Simulation summary

- amorphous InGaZnO4 of low density (5.53 g/cm³), O atom (neighbours Ga at 1.79 Å (which has 4 O), Ga at 1.85 Å (5 O), Zn at 1.98 Å (4 O)), defect-free, quenched sample 8, 1 eV broadening, energy scale calibrated to ZnO's measured peak: r²SCAN with a full core hole (remark: such values missed their lab check; a learned potential made the glass) onset of the O K-edge absorption (where the cross-section reaches 0.25 Mb) 532.74 eV, centroid of the O K-edge absorption (over 528 to 548 eV) 538.85 eV, peak energy of the O K-edge absorption (1st of 3 peaks) 534.7 eV, peak energy of the O K-edge absorption (2nd of 3 peaks) 536.3 eV, peak energy of the O K-edge absorption (3rd of 3 peaks) 544.2 eV